First-principles data

Crystal, Method, Remark, Electronic reaction energy [eV], Reaction free energy with each gas at 1 bar (200 °C) [eV], Reaction free energy with each gas at 1 bar (300 °C) [eV], Reaction free energy with each gas at 1 bar (400 °C) [eV]
reaction 1/2 [CoCl2]2(g) + 1/2 Si2H6(g) → Co(s) + SiCl2(g) + 3/2 H2(g), RPBE//rev-vdW-DF2, "this method missed its lab check, putting depositions too far uphill", -0.54, -1.39, -1.54, -1.70
reaction Sc(N(CH3)2)3(g) + 3/2 Si2Cl6(g) → ScSi(s) + 2 SiCl4(g) + 3 CH3NCH2(g) + H2(g) + HCl(g), RPBE//rev-vdW-DF2, "this method missed its lab check, putting depositions too far uphill", 2.93, -0.45, -1.04, -1.64